Computed values

HSE06 predicts that Al1 B3 N4 (P-43m, cubic) (+3% axial strain in the [111] direction) has a calculated smallest direct gap of 4.933 eV.